Simulation summary

barium manganese cobalt phosphide (BaMnCoP2) (I-4m2, No. 119) by r2SCAN meta-GGA -> formation energy per atom -0.83 eV/atom
LaCoRhPt3 intermetallic (Imma, No. 74) by r2SCAN meta-GGA (remark: not the ground state) -> theoretical density 13.72 g/cc, average nearest-neighbor distance 2.696 Å, unit cell dimension a 8.699 Å, lattice parameter b 9.603 Å, c-axis lattice parameter 5.136 Å, mean interatomic distance between rhodium and its 8 nearest neighbouring atoms 2.637 Å
In2Au2Sn intermetallic (P-3m1, No. 164), (10-10) surface plane, 11.9 Å film by r2SCAN+SOC -> electron work function 4.18 eV
VCo7 intermetallic (Fm-3m, No. 225), neutral v_Co (next to 10 Co and 2 V), 32-atom cell, Co-rich by r2SCAN+rVV10 (remark: doubtful) -> formation energy 1.87 eV